Relaxed structures from a DFT study of Mg on Al's site next to Mg on Al's site in Al2O3 (C2/m); on the Al site with 4 O at a mean 1.77 Å and the Al site with 6 O at a mean 1.93 Å

They can include metastable forms, forms that only their symmetry keeps from distorting, and reference structures, such as a clean host or a free molecule. Many lattices were held, and may come from another functional. Learned potentials proposed many of the starting structures, and made any amorphous part.

A supercell with the defect (74 Al, 2 Mg and 114 O atoms, charge +1, net moment 3 μB), relaxed in HSE06:
190
Lattice="1.3533 11.64 -5.4554 -10.4556 5.82 -5.4297 3.1978 7.275 10.8979" pbc="T T T"
Al -8.432 14.545 -9.274
Al -8.421 17.45 -9.249
O -8.018 11.627 -7.569
O -8.016 14.536 -7.568
O -8.017 17.447 -7.535
Al -5.214 13.096 -7.051
Al -5.217 16.007 -7.056
O -4.289 11.634 -6.781
O -4.287 14.556 -6.781
Al -2.441 14.539 -6.455
Al -8.34 10.181 -6.428
Al -8.329 13.082 -6.435
Al -8.324 15.975 -6.421
O -6.51 10.179 -5.803
O -6.506 13.085 -5.799
O -6.497 16 -5.796
O -6.467 18.923 -5.798
O -8.494 8.741 -5.06
O -2.609 10.159 -5.094
O -8.503 11.629 -5.061
O -2.673 13.108 -5.138
O -8.487 14.545 -5.066
O -2.593 16.018 -5.062
Al -0.764 10.172 -4.463
Mg -0.741 13.035 -4.548
Al -6.672 5.826 -4.437
Al -6.661 8.732 -4.44
Al -6.666 11.634 -4.439
Al -6.662 14.541 -4.439
Al -6.64 17.444 -4.421
Al -6.619 20.369 -4.414
O -4.825 8.731 -4.114
O 1.091 10.182 -4.124
O -4.832 11.627 -4.106
O -4.832 14.551 -4.107
O -4.812 17.464 -4.106
O 1.145 13.108 -4.002
Al -3.896 13.086 -3.852
Al -3.881 7.28 -3.839
Al -3.877 10.183 -3.832
Al -3.894 16.002 -3.828
O -1.023 14.698 -3.364
O -6.98 4.374 -3.306
O -6.991 7.285 -3.293
O -1.068 8.699 -3.33
O -6.989 10.179 -3.296
O -1.106 11.533 -3.266
O -6.985 13.088 -3.304
O -6.974 15.999 -3.301
O -6.961 18.915 -3.304
O -6.965 21.821 -3.301
O -3.516 4.382 -2.134
O -3.486 7.284 -2.131
O -3.488 10.188 -2.119
O -3.461 13.115 -2.135
O -3.46 15.991 -2.122
O -3.462 18.909 -2.12
Al -0.653 5.81 -1.642
Al -6.539 7.281 -1.601
Al -0.657 8.687 -1.627
Al -6.537 10.19 -1.602
Al -0.721 11.507 -1.601
Al -6.576 13.099 -1.602
Al -6.577 16.007 -1.596
Al -0.723 17.55 -1.618
Al -6.563 18.917 -1.596
Al -6.561 21.821 -1.591
Mg -0.734 14.54 -1.487
O 0.279 4.365 -1.318
O -5.634 5.821 -1.305
O 0.288 7.25 -1.331
O -5.617 8.735 -1.304
O 0.29 10.125 -1.298
O -5.628 11.653 -1.317
O -5.642 14.553 -1.311
O -5.633 17.458 -1.319
O -5.62 20.366 -1.315
O 0.316 12.946 -1.183
O 0.304 16.133 -1.131
Al -3.803 5.832 -1.011
Al -3.78 8.736 -0.989
Al -3.8 11.645 -0.994
Al 2.222 13.071 -0.962
Al -3.824 14.547 -0.975
Al -3.807 17.464 -0.982
Al -3.783 20.374 -0.986
O -1.971 3.025 -0.44
O -1.948 5.853 -0.391
O -1.948 8.733 -0.371
O -1.978 11.642 -0.354
O -7.864 13.101 -0.358
O -1.982 17.456 -0.368
O -7.822 10.19 -0.344
O -2.101 14.55 -0.233
O -3.933 7.276 0.374
O -3.938 10.186 0.38
O 2.001 11.636 0.379
O -3.996 13.067 0.388
O 2.005 14.548 0.367
O -4.002 16.038 0.391
O -3.944 18.914 0.38
O -3.942 21.823 0.376
Al -2.095 4.446 0.863
Al -2.102 7.308 0.989
Al -2.113 10.197 1.002
Al -7.997 11.65 1.033
Al -2.189 13.116 1.002
Al -2.199 15.989 0.997
Al -2.117 18.921 1.004
O -0.229 13.099 1.135
O -0.23 16.001 1.122
O -0.263 7.279 1.316
O -6.15 8.728 1.348
O -0.266 10.188 1.312
O -6.176 11.628 1.345
O -6.196 14.552 1.338
O -6.196 17.477 1.335
O -0.271 18.922 1.295
O -6.173 20.367 1.331
O -0.288 4.349 1.369
Al 0.706 2.914 1.638
Al 0.662 5.824 1.612
Al -5.216 7.273 1.628
Al 0.672 8.732 1.602
Al -5.221 10.187 1.632
Al 0.688 11.621 1.587
Al -5.273 13.095 1.638
Al 0.713 14.548 1.578
Al -5.285 16.015 1.637
Al 0.678 17.49 1.579
Al -5.238 18.917 1.624
O -2.382 5.835 2.123
O -2.416 8.747 2.134
O -2.391 11.665 2.134
O -2.384 17.439 2.127
O -2.418 20.367 2.137
O -2.39 14.553 2.177
O 1.042 5.814 3.328
O 1.066 8.742 3.311
O -4.812 10.187 3.334
O 1.045 11.665 3.294
O -4.846 13.103 3.337
O 1.019 14.549 3.282
O -4.854 15.997 3.336
O 1.012 17.423 3.28
O 1.075 20.361 3.298
O 1.01 2.93 3.375
Al -2.025 8.764 3.844
Al -2.02 17.458 3.847
Al -2.026 11.652 3.851
Al -2.024 14.552 3.883
O -1.086 7.312 4.128
O -1.083 10.205 4.126
O -6.971 11.629 4.139
O -1.082 13.098 4.124
O -1.088 16.003 4.129
O -7.016 14.545 4.183
Al 0.753 10.198 4.445
Al 0.751 18.907 4.443
Al 0.857 4.391 4.508
Al 0.761 7.299 4.454
Al -5.142 11.64 4.473
Al 0.75 13.099 4.455
Al -5.162 14.547 4.482
Al 0.748 16.005 4.456
O 2.569 18.785 5.008
O -3.311 8.732 5.092
O 2.581 10.197 5.066
O -3.314 11.649 5.094
O 2.584 13.098 5.058
O -3.323 14.553 5.109
O 2.586 15.972 5.062
O 0.644 5.83 5.83
O 0.602 8.733 5.81
O 0.595 11.644 5.805
O -5.302 13.095 5.837
O 0.596 14.542 5.798
Al 2.426 8.734 6.439
Al 2.426 11.642 6.43
Al 2.441 14.544 6.424
Al -3.471 10.189 6.462
O -1.63 10.193 6.767
O -1.632 13.108 6.771
Al -0.694 8.742 7.056
Al -0.7 11.65 7.057
O 2.14 7.278 7.576
O 2.134 10.189 7.564
O 2.117 13.092 7.561
Al 2.53 7.254 9.286
Al 2.529 10.191 9.271
